{"formula": "YGa₂Si₂ (yttrium gallium silicide)", "sg": "C2/m", "xc": "GGA-PBEsol", "remark": "without LO-TO splitting", "top zone-centre optical mode [cm⁻¹]": 425}
{"formula": "SrSbAsO₆", "sg": "P312", "xc": "GGA-PBEsol", "remark": "without LO-TO splitting", "top zone-centre optical mode [cm⁻¹]": 685}
{"formula": "Ta-Mo-Pt-Al compound TaMoPt₂Al₄", "sg": "Pmmm", "xc": "GGA-PBEsol", "remark": "without LO-TO splitting", "top zone-centre optical mode [cm⁻¹]": 379}
{"formula": "K₂BaPtO₄ (potassium barium platinum oxide)", "sg": "I4̄m2", "xc": "HSE06", "remark": "without LO-TO splitting", "top zone-centre optical mode [cm⁻¹]": 737}
{"formula": "Al₃SeS", "sg": "P2/m", "xc": "GGA-PBEsol", "remark": "without LO-TO splitting", "top zone-centre optical mode [cm⁻¹]": 388}
{"formula": "Ge₃C", "sg": "P6₃mc", "xc": "HISS", "remark": "without LO-TO splitting", "top zone-centre optical mode [cm⁻¹]": 692}
{"formula": "V-Cr-Ni compound V₄CrNi", "sg": "P4/mmm", "xc": "GGA-PBEsol", "remark": "without LO-TO splitting", "top zone-centre optical mode [cm⁻¹]": 312}
{"formula": "Fr2MoAgI6", "sg": "Fm-3m", "xc": "GGA-PBEsol", "remark": "without LO-TO splitting", "top zone-centre optical mode [cm⁻¹]": 174}
{"formula": "Sr₃In₂O₅Se", "sg": "P4/mmm", "xc": "GGA-PBEsol", "remark": "without LO-TO splitting", "top zone-centre optical mode [cm⁻¹]": 685}
{"formula": "La₄Ru₄Si₃Ge", "sg": "I4mm", "case": "at a pressure of 0.5 GPa", "xc": "r²SCAN", "remark": "without LO-TO splitting", "top zone-centre optical mode [cm⁻¹]": 354}
{"formula": "InAl₃P₃Sb", "sg": "R3m", "xc": "GGA-PBEsol", "remark": "without LO-TO splitting", "top zone-centre optical mode [cm⁻¹]": 435}
{"formula": "In-Bi compound In₄Bi", "sg": "P3̄m1", "xc": "HSE06", "remark": "without LO-TO splitting", "top zone-centre optical mode [cm⁻¹]": 106}